Computed values

ordered Cd<sub>0.4</sub>Hg<sub>0.4</sub>Zn<sub>0.2</sub>S (space group I-4m2, tetragonal) | TASK | calculated E<sub>g</sub>^dir: 1.661 eV
FrScTe2 (space group P63/mmc) | GGA-PBEsol | calculated E<sub>g</sub>^dir: 1.069 eV
O<sub>8</sub>PbSnSr<sub>4</sub> (space group C2/m, monoclinic), with the lattice vectors of Sr<sub>4</sub>TiSnO<sub>8</sub> | RS-DDH | calculated E<sub>g</sub>^dir: 4.910 eV
NaLi2BN2 (space group I4/mmm) | GGA-PBEsol | calculated E<sub>g</sub>^dir: 2.612 eV
Ga4Te3Se (space group Pm), +3% shear strain between [100] and [010] | rVV10 (remark: doubtful: the gap is so narrow that the bands may be crossed or inverted) | calculated E<sub>g</sub>^dir: 0.211 eV
S<sub>3</sub>SnZn (space group R-3, rhombohedral) | HSE06+D3(BJ) | calculated E<sub>g</sub>^dir: 2.353 eV
ordered Sn<sub>0.125</sub>Ge<sub>0.625</sub>Si<sub>0.25</sub> (space group Cmm2, orthorhombic), +1.5% equibiaxial strain in (001) | HSE | calculated E<sub>g</sub>^dir: 0.448 eV | E<sub>strained</sub> − E<sub>unstrained</sub>: 4.441 meV atom⁻¹ | mean biaxial stress (tension positive): 1.972 GPa
Sn3SeTe2 (space group Immm), on the lattice of Pb3SeTe2 | HSE | calculated E<sub>g</sub>^dir: 0.260 eV